Formula  Symmetry  System  Method  Result
Zn4Se3S  P-43m  -  r2SCAN+rVV10  density 5.09 g/cm³; energy above competing phases 7 meV/atom; cohesive energy 3.10 eV/atom
chalcopyrite ZnGeP2  I-42d, #122  -  an optimally tuned hybrid (PBE-based)  tuned share of exact exchange at short range 21.4 %; spread of the Wannier function that it's tuned on 2.97 Å²
Dy3SiS2  Immm, #71  (010)-oriented surface  DFT (r2SCAN)  surface energy 0.80 J/m2
CrPd8  I4/mmm  -  DFT (r2SCAN)  largest atomic moment 3.18 μB; magnetisation 0.00 T; size of the spin polarisation at Fermi level 0.00 %; lead of parallel spins over the best other order -20 meV per magnetic atom
Y3N2  R-3m, #166  (0001)-oriented surface  r2SCAN+D4  work function 3.54 eV
Ge2As2Se5  P-3m1, #164  start: r²SCAN  G₀W₀@r2SCAN  least direct gap by G0W0 from r2SCAN 0.76 eV; excess of the least direct gap over the band gap by G0W0 from r2SCAN 0.00 eV
Ir3Zn  Imm2, #44  (010)-oriented surface  DFT (r2SCAN)  surface energy 2.21 J/m2
NbNi4  I4/m  (121) surface, slab: large  BEEF-vdW, on RPBE's structures  adsorption energy of H by BEEF-vdW -0.52 eV; adsorption energy of S by BEEF-vdW -2.37 eV; adsorption energy of H less that of S by BEEF-vdW 1.85 eV
Bi2CoO3(SO4)  Pbcm, #57  -  r2SCAN+U+rVV10  net magnetic moment 0.00 μB/atom
Ba3ScBi3  Cmce  -  r2SCAN+rVV10  formation energy -1.11 eV/atom
IrPTe  Pbca, #61  -  DFT (r2SCAN)  bulk modulus 158 GPa
Zr31InGa16  Fmm2, #42  -  DFT (r2SCAN)  theoretical band gap 0.00 eV